Computed values

formula  system  theory  quadrupolar coupling constant CQ for nitrogen-14 [MHz]  Voronoi spin population of the atom [electrons]
β-trisilicon tetranitride  complex of a missing Si atom and an O interstitial, charge -3, spin 1/2, about Cs symmetry, nucleus: N with 2 Si at 1.61 to 1.62 Å, 2.71 Å from the atom with the most spin, mean of 2 alike  r²SCAN on HSE06 geometries  0.97  0.023